Calculated properties

Sr₂PuO₅ (C2/c, no. 15) by r2SCAN => volume per atom 16.0 A^3/atom
Ba₂VCl₆ (P2₁/c, no. 14) by r²SCAN+U+rVV10 => volume per atom 27.1 A^3/atom